Calculated properties

According to PBEsol ΔSCF on r²SCAN geometries, a C$_\text{O}$-Sr$_\text{Zr}$ pair in monoclinic zirconium dioxide (charge +2, on the O site with 3 Zr at 2.05 to 2.16 Å, atom: C with 2 O at 1.31 to 1.32 Å and 2 Zr at 2.36 to 2.64 Å, part of the defect) (remark: such values missed their lab check; less sure, as charge may have moved towards the hole) has a C 1s XPS chemical shift vs. interstitial C (q = +4) of -3.50 eV.
According to transition-state theory on ωB97M-V//r²SCAN+rVV10, the reaction Fe(CO)5 → Fe(CO)4* + CO (neutral ligand's displacement) on α-cristobalite SiO$_{2}$(101) with 4.9 Q3 silanols (single Si-OH) per nm² (1.63 nm² cell) (remark: not checked against measurements) has a log10 of the rate constant in s⁻¹ from the adsorbed state at 300 °C of -0.7 and a log10 of the rate constant in s⁻¹ from the adsorbed state at 400 °C of 1.4.
At the r²SCAN level, an In atom (bonded to 6 O; 2.88 Å from the defect) at interstitial H (charge +1; as a hydroxyl; nearest metals Zn at 2.4 Å, In at 2.6 Å, Zn at 2.8 Å, In at 2.9 Å and In at 2.9 Å) in amorphous In-Zn-O with In:Zn = 2:1 (remark: such values missed their lab check, which had only other elements; a learned potential made the glass) shows a ¹¹⁵In nuclear quadrupole coupling constant (C_Q) of 316 MHz and an asymmetry η$_{Q}$ of the quadrupole coupling tensor of 0.44.
According to GGA-PBEsol, the band of the symmetric N-H stretch of weakly hydrogen-bonded NH2 bonded to Si (one mode per cell) at the reacting site after the step N-H* + Hf(NMe2)4 → N-Hf(NMe2)3* + HNMe2 on β-Si$_{3}$N$_{4}$(0001) with surface densities of 6.0 nm⁻² for NH$_{2}$ and 6.0 nm⁻² for NH (1.5 nm² cell) (remark: not checked against measurements; the product may have lower forms) has an out-of-plane IR intensity per cell of 7.1 km/mol.
According to r²SCAN with HSE06 band edges, Be$_\text{Zr}$ in ordered Hf$_{0.5}$Zr$_{0.5}$O$_{2}$ in Cmmm, no. 65 (remark: the host's gap may be too narrow; the carriers probably lie mostly on the host's atoms) has a transition level ε(3+/2+) measured from the VBM of 0.70 eV and a transition level ε(3+/2+) measured down from the CBM of 4.60 eV.
According to r²SCAN-D4//ωB97X-D3(BJ), the gas-phase dissociative ionization e⁻ + RhCp(vtms) → RhCp⁺ + SiMe3(vinyl) + 2 e⁻ (vtms: vinyltrimethylsilane) (remark: not checked against measurements) has a thermochemical threshold at 0 K of 9.01 eV.
According to optB88-vdW on rev-vdW-DF2 geometries, an ordered monolayer of the phosphonic acid C6H2F5O3P (R-PO(OH)2 → RPO3H* + ½ H2, R = pentafluorophenyl) on clean Mo(110) (2.86 molecules per nm², 1 per cell) (remark: this kind of calculation missed its lab check; such changes were mostly too negative; noisy by about 0.05 eV) has a work function shift relative to the uncoated surface of -0.74 eV.
According to HSE, Pt$_\text{In}$ in ordered In$_{0.25}$Al$_{0.75}$As in P$\bar{4}$3m, no. 215 (an ordered alloy, with the pure elements as reservoirs) (remark: a hybrid suits this metal reservoir poorly; not checked against measurements) has a midgap formation energy of 1.86 eV, a favoured charge state with the Fermi energy at the middle of the band gap of 0.00 e, a charge-state +1 formation energy (E$_{F}$ at the VB maximum) of 1.37 eV, a charge-state 0 formation energy (E$_{F}$ at the VB maximum) of 1.86 eV, a charge-state -1 formation energy (E$_{F}$ at the VB maximum) of 2.96 eV and a charge-state -2 formation energy (E$_{F}$ at the VB maximum) of 4.55 eV.
At the LAK on r²SCAN geometries level, an O atom (bonded to 3 Ga; 3.23 Å from the defect) at an O vacancy holding one H (charge +1; as H on metal; the missing O was bonded to 1 In and 2 Ga; nearest metals Ga at 1.7 Å, In at 2.2 Å, Ga at 2.8 Å, Ga at 3.0 Å and Ga at 3.3 Å) in amorphous In-Ga-O with In:Ga = 1:5 (remark: such values missed their lab check; a learned potential made the glass; includes a lasting rearrangement of the glass) shows a C_Q (e²qQ/h) of ¹⁷O of 5.79 MHz.
According to GGA-PBEsol, a 3-atom Pt cluster on Si(100)-(2×1), with one H on each dimer atom (lowest form found, including any reaction with the surface) (remark: the same calculation in r2SCAN+rVV10 missed its lab check; an atom lies within the surface; it reacts with the surface, and a lower structure may well be missing) has a cluster binding energy per atom vs. separated adatoms on the surface (positive = bound) of 0.27 eV and a formation energy per metal atom (reference: bulk metal) of 0.19 eV.
According to DLPNO-CCSD(T)/CBS//B3LYP-D4 plus ωB97M-V/SMD solvation, hydrolysis of the Si–O bond in the SiO$_{2}$ cluster model Si(OH)$_{2}$F-OSiH$_{3}$ by H2O in aqueous solution (1 further explicit water, in pure water, associative path) (remark: this method missed its lab check) has a Gibbs free energy barrier at 25 °C (largest rise from the reactants or any preceding minimum) of 91.4 kJ/mol and a log₁₀(k$_{TST}$/s⁻¹) per bond (pure H₂O, 25 °C) of -3.2.
At the r²SCAN+rVV10 level, the reaction Zn-O + HCl → Zn-Cl + H-O of one molecule with one Zn-O bond in amorphous InGaZnO4 (at one 1.98 Å bond picked as typical, with the attacked Zn bonded to 4 O, and the leaving O to 3 Zn and 1 In at angles of 86°, 109° and 114° to the bond, in the product) (remark: a learned potential made the glass; other bonds change too; the molecule falls apart with no barrier; the attacked bond doesn't fully break) shows a Zn(attacked)–O(leaving) distance of 2.14 Å, a distance from the molecule-derived Cl to the attacked Zn site of 2.32 Å, a distance between the Cl of the molecule and the transferred H of 2.49 Å and a distance between the leaving-group oxygen and the transferring hydrogen of 1.00 Å.
At the r²SCAN on r²SCAN+rVV10 geometries level, intact adsorbed CH3Cl on clean Cu(111) (coverage 1.14 per nm²) shows a work function after adsorption of 4.08 eV.
According to r²SCAN, a substitutional O on the site of a threefold N with three Ga neighbours, near an interface of Si$_{3}$N$_{4}$ on polar GaN (1.1 Å into the GaN from interface 2, the N face, (000-1), of GaN against Si3N4) (remark: one site in one model; not checked against measurements) has a reaction energy for passivation exchanging atoms with gas-phase O$_{2}$ and N$_{2}$, Fermi level at mid-gap of GaN, exothermic negative of -4.11 eV.
At the HISS + one-dimensional multiphonon theory with HSE06 coupling level, Sn$_\text{Al}$ in α-aluminum oxide (net spin 0 μB at charge +1 and 1 μB at charge 0) (remark: one charge is never the lowest (negative U); from an extrapolated curve; near or past the s-wave limit, so it only shows fast capture; such values missed their lab check badly, and real capture can be far faster) shows a direct non-radiative multiphonon capture cross-section for electrons at 300 K, defect initially in charge state +1 of 5e-13 cm².
According to HSE, a regular Al atom (as a self-trapping site) near the interface of amorphous Al2O3 on amorphous InGa3Zn2O8 (1.9 Å into the amorphous Al2O3 from interface 2, at a site bonded to 4 O, Fermi level at the VBM of amorphous InGa3Zn2O8) (remark: one site in one model; not checked against measurements) has a relative formation energy at q = 0, referenced to the neutral site as built of 0.00 eV.